## alpha-aluminum oxide (#167), defect pair of a substitutional Ga impurity at the Al site and a substitutional C impurity at the Al site (Ga_Al–C_Al), q = +1
r²SCAN results
remark: such values missed their lab check, which had only other elements
initial-state Al 2p binding-energy shift from the perfect crystal (one atom 2.9 Å from the defect's centre): 0.72 eV
initial-state Al 2p binding-energy shift from the perfect crystal (one atom 3.0 Å from the defect's centre): 0.75 eV
initial-state Al 2p binding-energy shift from the perfect crystal (one atom 3.7 Å from the defect's centre): 0.34 eV
initial-state Al 2p binding-energy shift from the perfect crystal (one atom 4.5 Å from the defect's centre): 0.72 eV

## wurtzite aluminum nitride (#186), substitutional Si impurity at the N site (Si_N), q = -1
r²SCAN results
remark: such values missed their lab check, which had only other elements
initial-state Al 2p binding-energy shift from the perfect crystal (mean over 3 atoms 2.2 Å from the defect's centre, the lower in value of 2 sorts there): -1.15 eV
initial-state Al 2p binding-energy shift from the perfect crystal (one atom 2.2 Å from the defect's centre, the higher in value of 2 sorts there): -0.90 eV
initial-state Al 2p binding-energy shift from the perfect crystal (one atom 2.9 Å from the defect's centre): -0.04 eV